| Crystal | Symmetry | System | Functional | Net spin on all the C atoms [electrons] | Net spin on all the Cr atoms [electrons] | Net spin on all the Si atoms [electrons] |
|---|---|---|---|---|---|---|
| 4H-SiC | P63mc | Cr on Si's site, 4H polytype, charge +1, spin 1/2, on the hexagonal site of Si, about C1 symmetry | PBEsol on HSE06 geometries | -0.13 | 1.04 | 0.08 |